With TASK, we obtain for Si on Hf's site near the interface of monoclinic HfO2(001) on amorphous SiO2 (1.3 Å into monoclinic HfO2 from interface 1, site bonded to 7 O) (remark: one site in one model; a metastable level in HSE06; the same calculation in HSE06 missed its lab check) a transition level above valence band of monoclinic HfO2 (+1/0) of 0.31 eV, a transition level above valence band of monoclinic HfO2 (0/-1) of 5.30 eV and a transition level above valence band of monoclinic HfO2 (-1/-2) of 4.66 eV.